Calculated properties

- I41/amd Sn(101) on Fd-3m YRh2(110): r2SCAN+rVV10 work of separation 3.13 J/m², shortest distance across 2.62 Å, contact potential -0.0531 eV
- P4/mbm Mo3B2(100) on Fm-3m TaN(100): r2SCAN+rVV10 work of separation 5.06 J/m², shortest distance across 2.08 Å, contact potential 0.755 eV
- SrZnO2 (101) with a LaSb (100) overlayer: r2SCAN+rVV10 (remark: this method failed a lab check: work of separation) work of separation 1.03 J/m²
- Pnma YFeO3(100) on P-43m Cu3TaS4(110): r2SCAN+rVV10 work of separation 0.986 J/m², shortest distance across 2.07 Å, interface dipole -0.173 eV
- NbSb2 (10-1) with a LaCd (111) overlayer: r2SCAN+rVV10 work of separation 2.24 J/m², shortest distance across 2.99 Å, contact potential -2.37 eV
- Fddd TiGe2(001) on Fd-3m LaPt2(111): r2SCAN+rVV10 work of separation 2.76 J/m², shortest distance across 2.45 Å, contact potential 0.516 eV
- ZnRh2O4 (110) with a NdZn (110) overlayer: r2SCAN+rVV10 (remark: this method failed a lab check: work of separation) work of separation 4.93 J/m²
- Ca2AsI (0001) with a Cu2MgSiSe4 (010) overlayer: r2SCAN+rVV10 work of separation 0.165 J/m², shortest distance across 3.45 Å, interface dipole 0.264 eV
- Pt(111) on SrF2(110) (fluorite structure): r2SCAN+rVV10 (remark: this method failed a lab check: a work of adhesion's change between two substrates) work of separation 0.540 J/m², work of adhesion (at most twice the metal's surface energy) 0.543 J/m², contact angle 138 degrees
- Rh(111) on LiCl(001) (rock salt structure): r2SCAN+rVV10 (remark: this method failed a lab check: a work of adhesion's change between two substrates) work of separation 0.530 J/m², work of adhesion (at most twice the metal's surface energy) 0.530 J/m², contact angle 143 degrees
- InPS4 (100) with a rhombohedral MoS2 (0001) overlayer: r2SCAN+rVV10 work of separation 0.180 J/m², shortest distance across 3.34 Å, interface dipole 0.0677 eV
- SrAgP (10-10) with a CoPt (101) overlayer: r2SCAN+rVV10 (remark: this method failed a lab check: work of separation) work of separation 1.60 J/m²
- NiGe (001) with a NdHg (100) overlayer: r2SCAN+rVV10 work of separation 3.09 J/m², shortest distance across 2.71 Å, contact potential -1.34 eV
- IrGe4 (0001) with a Ca (111) overlayer: r2SCAN+rVV10 work of separation 2.32 J/m², shortest distance across 2.75 Å, contact potential -1.61 eV
- VB (010) with an In (001) overlayer, lattice match 2: r2SCAN+rVV10 work of separation 3.04 J/m², shortest distance across 2.64 Å, contact potential 0.130 eV
- Sr2SnS4 (100) with a hexagonal CdSe (10-10) overlayer: r2SCAN+rVV10 work of separation 0.450 J/m², shortest distance across 2.58 Å, interface dipole 1.05 eV
- SrGa4O7 (110) with an Ag (110) overlayer: r2SCAN+rVV10 (remark: this method failed a lab check: work of separation) work of separation 1.25 J/m²
- Ge (110) with a CuScO2 (11-22) overlayer, lattice match 2: r2SCAN+rVV10 work of separation 1.39 J/m², shortest distance across 1.84 Å, interface dipole -0.665 eV
- P4/nmm BiOF(001) on Pm-3m Sr3BiN(100): r2SCAN+rVV10 work of separation 0.911 J/m², shortest distance across 2.11 Å, interface dipole 2.07 eV
- Pbcm PbO(100) on P42/mnm SnO2(101): r2SCAN+rVV10 work of separation 0.483 J/m², shortest distance across 2.94 Å, interface dipole -0.902 eV
- P21/c MoO2(10-1) on R-3m Sb2Te2Se(0001): r2SCAN+rVV10 (remark: this method failed a lab check: work of separation) work of separation 0.307 J/m²
- Nb2O5 (111) (B-type pentoxide structure) covered by Cu (111): r2SCAN+rVV10 (remark: this method failed a lab check: a work of adhesion's change between two substrates) work of separation 0.900 J/m², work of adhesion (at most twice the metal's surface energy) 0.899 J/m², contact angle 121 degrees
- Pm-3m CsBr(110) on P-4m2 InGaP2(001) [zincblende (100)]: r2SCAN+rVV10 work of separation 0.341 J/m², shortest distance across 2.51 Å, interface dipole -1.21 eV
- AgCuS (100) with a Hf2Ge (101) overlayer: r2SCAN+rVV10 (remark: this method failed a lab check: work of separation) work of separation 2.46 J/m²
- TiSi2 (021) [Cmcm] with an In (110) overlayer, lattice match 4: r2SCAN+rVV10 work of separation 1.41 J/m², shortest distance across 2.66 Å, contact potential -0.820 eV
- ZrO2 (101) (tetragonal zirconia structure) covered by Pb (111): r2SCAN+rVV10 (remark: this method failed a lab check: a work of adhesion's change between two substrates) work of separation 0.430 J/m², work of adhesion (at most twice the metal's surface energy) 0.430 J/m², contact angle 94.4 degrees
- Co2MnGe (110) with a Pt (110) overlayer: r2SCAN+rVV10 work of separation 4.26 J/m², shortest distance across 2.51 Å, contact potential 0.728 eV
- hexagonal CuAlO2 (10-10) with a ZrIr3 (100) overlayer: r2SCAN+rVV10 (remark: this method failed a lab check: work of separation) work of separation 2.34 J/m²
- Ba2TiSi2O8 (100) with a Ti2O3 (0001) overlayer: r2SCAN+rVV10 (remark: this method failed a lab check: work of separation) work of separation 1.85 J/m²
- LaYO3 (100) with an Ag (100) overlayer: r2SCAN+rVV10 (remark: this method failed a lab check: work of separation) work of separation 1.01 J/m²
- Fm-3m NaCl(110) on P63/mmc MoTe2(0001): r2SCAN+rVV10 work of separation 0.244 J/m², shortest distance across 3.39 Å, interface dipole 0.196 eV
- Si (110) with a HfO2 (010) [Pbca] overlayer: r2SCAN+rVV10 work of separation 2.08 J/m², shortest distance across 1.73 Å, interface dipole -1.07 eV